monoclinic Al7BN8 (Cm), Nb-on-Al substitution, ordered compound, not a random alloy, Wyckoff site 4b, 4 × N at d_avg = 1.90 Å
functional: HSE06
nearest-neighbor Nb-N distance (charge state -1): 1.99 Å
off-centre displacement of the Nb atom at charge -1: 0.27 Å
nearest-neighbor Nb-N distance (charge state -2): 2.11 Å
off-centre displacement of the Nb atom at charge -2: 0.35 Å